Within SCAN+rVV10, CuInSTe (Cc) is found to have a theoretical largest eigenvalue gap in the neighborhood of the Fermi level of 0.357 eV and a theoretical E_gap (HOMO-LUMO) of 0.357 eV. A neutral oxygen interstitial (O_i) in CrRu2Zn (P4/mmm) (32-atom supercell) was studied in WC, where its density of states within about 0.4 eV of the Fermi energy equals 0.829 states/eV per atom. Within LDA, a (101) film of RhAuIn4 (about 7 Å thick ({111} on the underlying cubic axes)) is found to have an electron work function of 4.2 eV. Cs2PuO2Cl4(001) surface (C2/m) (slab thickness = 11.8 Å) was studied in GGA-PBEsol, where its ionization energy equals 5.6 eV. Hf2CoCuGe2(11-20) surface (P3m1) (slab thickness = 4.1 Å) was studied in GGA-PBEsol, where its electron work function equals 4.4 eV. Within GGA-PBEsol, TiPt(001) surface (Pnma) (slab thickness = 8.2 Å) is found to have a mean NN distance of 2.562 Å, a height difference between the highest and lowest nuclei in the film of 6.510 Å and a minimum nearest-neighbour distance of 2.501 Å. Within HSEsol, a substitutional selenium impurity at the oxygen site (SeO) (3-fold site) in RbH3O2 (Cc) (1-in-12 replacement) is found to have a theoretical largest eigenvalue gap in the neighborhood of the Fermi level of 3.623 eV and a theoretical E_gap (HOMO-LUMO) of 3.623 eV. Within HSE12, V2W(10-10) surface (P63/mmc) (slab thickness = 4.2 Å) is found to have a density of states within about 0.2 eV of the Fermi energy of 0.693 states/eV per atom.